First-principles data

Formula & Symmetry & Theory & Basal-plane hole effective mass [m_0] & Hole effective mass along c [m_0] \\
\hline
tetragonal TiTl2I2Cl4 & I4/mmm & r2SCAN+rVV10 & 0.50 & 1.5 \\